First-principles data

According to LAK on r²SCAN geometries, a Zn atom (neighbours O at 1.88, 1.99 and 2.01 Å; nearest metal Ga at 2.70 Å; 1.94 Å from the defect) at an O vacancy with one H 3.4 Å away (charge 0; as H on metal; the missing O was bonded to 1 Ga and 3 Zn; the metals nearest to the vacant site are Ga at 1.6 Å, Zn at 1.9 Å, Zn at 2.4 Å, Zn at 2.5 Å and Zn at 3.3 Å) in a-Ga-Zn-O (cation ratio Ga:Zn = 1:5) (remark: a learned potential made the glass; the structure isn't a minimum in HSE06; this form is never the stable one in HSE06) has a spin-up minus spin-down s-electron count in the atomic PAW sphere of 0.030 electrons, a p-electron spin moment of the atom within its PAW sphere of 0.048 electrons and a d component of the site-projected spin magnetisation (PAW sphere) of 0.016 electrons.
At the transition-state theory with Eckart tunneling on PW6B95-D3(BJ)//ωB97X-D3(BJ) level, the bimolecular gas-phase exchange SiHCl(CH3)2 + BH3 → SiH2ClCH3 + BH2CH3 (remark: not checked against measurements) shows a log10 of the high-pressure-limit rate constant (cm³ molecule⁻¹ s⁻¹) at 100 °C of -20.2, a log10 of the high-pressure-limit rate constant (cm³ molecule⁻¹ s⁻¹) at 200 °C of -18.9, a log10 of the high-pressure-limit rate constant (cm³ molecule⁻¹ s⁻¹) at 300 °C of -18.1 and a log10 of the high-pressure-limit rate constant (cm³ molecule⁻¹ s⁻¹) at 400 °C of -17.5.
At the transition-state theory on r²SCAN+rVV10 level, the reaction Ga-O-H* + Zr(NMe2)4 → Ga-O-Zr(NMe2)3* + HNMe2 (next cycle's ligand exchange; following O-H* + GaMe3 → O-GaMe2* + CH4 and then O-GaMe2* + H2O → O-GaMe(OH)* + CH4 and then O-GaMe(OH)* + H2O → O-Ga(OH)2* + CH4; the grafted Ga is bonded to one O and one OH of the surface) on hydroxylated α-cristobalite SiO2(101) (single silanols, 4.9 OH/nm²) (simulation cell of area 1.63 nm²) (remark: this method missed its lab check on barriers; a lower path may exist; other bonds change too; the products lie above the transition state; the starting surface has a lower form) shows a log10(k_f/s⁻¹) at 100 °C starting from the adsorbed pre-reaction complex of 5.7, a log10(k_f/s⁻¹) at 200 °C starting from the adsorbed pre-reaction complex of 7.3, a log10(k_f/s⁻¹) at 300 °C starting from the adsorbed pre-reaction complex of 8.3 and a log10(k_f/s⁻¹) at 400 °C starting from the adsorbed pre-reaction complex of 9.0.
At the DFT-PBEsol level, the band of the C-C stretch of CH bonded to two C and Ru (the 3rd highest in wavenumber of 4 such; one mode per cell) at the reacting site after the step RuCp2 → Ru(C5H5)* + C5H5* on Ru(0001), with a quarter layer of O in hcp hollows (2×2) (1.0 nm² cell) (remark: such values missed their lab check in r2SCAN+rVV10; the product may have lower forms) shows a harmonic frequency of 1112 cm^-1.
According to r²SCAN + T-matrix and Boltzmann transport, an antimony-on-gallium substitution in hexagonal GaN (spin-1/2 defect with q = +1, phonon-electron scattering omitted, mean over crystal directions) (remark: this method missed its lab check on dopants that give free carriers; the defect's scattering is probably a little low; leaves out scattering by the defect's spin or reorientation) has a defect concentration for a 10% reduction in lattice thermal conductivity at 300 K of 9e+17 per cm³ and a defect concentration for a 50% reduction in lattice thermal conductivity at 300 K of 2.7e+19 per cm³.
According to r²SCAN+rVV10, vacancy-compensated Y-doped Pca2₁ HfO2, Y on 12.5% of cation sites and vacancies on 3.12% of O sites (ε = +2% (biaxial), (111) film, Hf28Y4O62 SQS supercell, uniform P reversal, spacer and polar layers trading places) (remark: not checked against measurements) has a polarisation switching barrier of 33.5 meV per formula unit, an end-point energy difference of the switching path (final minus initial) at fixed dopant arrangement of 31.9 meV per formula unit, a spontaneous polarization P_s (half the switched charge along c) of 37.1 μC/cm2 and an out-of-plane spontaneous polarisation of 21.0 μC/cm2.
At the HSE06 on r²SCAN+rVV10 geometries level, an isolated slab with 6 metal-atom layers built from bulk ferroelectric Pca21 ZrO2 in the (010) orientation (polar along c, each face carrying 1 NH in place of 1 O per 27 Å²) (remark: not checked against measurements; the bare film is only metastable; sensitive to the arrangement of H) shows a change in ionization potential relative to the bare film (from the bulk VBM, averaged over both surfaces) of -0.85 eV.
According to DD-PBE0 on HSE06 geometries, a scandium-on-aluminum substitution in corundum (Al2O3) (charge -1, spin 1/2, about C1 symmetry, nucleus: O with 4 Al at 1.85 to 1.97 Å, 3.32 Å from the atom with the most spin, mean of 2 alike) has an isotropic part of the ¹⁷O hyperfine tensor of -13.8 MHz, an axial component of the ¹⁷O hyperfine tensor, (A∥ − A_iso)/2 of -1.17 MHz, a ¹⁷O nuclear quadrupole coupling e²Qq/h of 2.33 MHz and an integrated spin magnetization in the atom's Voronoi volume of 0.020 electrons.
According to DFT-r2SCAN, C at a vacancy trap on the Ru sublattice of cubic RuTi [Pm-3m] (C coordination: 1 Ru + 4 Ti) (remark: not checked against measurements) has a vacancy trapping energy of interstitial carbon neglecting zero-point energy (positive when trapping is favorable) of 0.99 eV and an E_b of interstitial C to the vacancy (with ZPE, E_b > 0 for attraction) of 1.00 eV.
According to LAK on r²SCAN geometries, an In atom (bonded to 5 O at 2.09 to 2.22 Å) in a-In-Ga-O (cation ratio In:Ga = 2:1) (non-defective cell, melt-quench realization 4) (remark: such values missed their lab check, which had only other elements; a learned potential made the glass) has a ¹¹⁵In NQCC (C_Q) of 132 MHz.
According to DFT-r2SCAN, Cu on Al's site in NbAl3 [I4/mmm] (the lowest of the inequivalent sites, rich limits set by the pure elements or spontaneous vacancies, ignoring other compounds) (remark: not checked against measurements) has a defect formation energy of dissolved Cu, Nb-rich chemical potentials, bulk Cu reference of 0.07 eV and a defect formation energy of dissolved Cu, Al-rich chemical potentials, bulk Cu reference of 0.72 eV.
At the rev-vdW-DF2 level, Si2H6 on Si-terminated MnP-type RhSi(011) (cell axes b < a < c) pre-covered with 8.8 Cl/nm² (A = 1.58 nm²) (remark: an adsorbed state may be short-lived) shows a q_Bader(ads) of 0.02 e, an adsorption-induced work function shift Δφ of 0.03 eV and a maximum harmonic vibrational wavenumber of the adsorbate of 2171 cm^-1.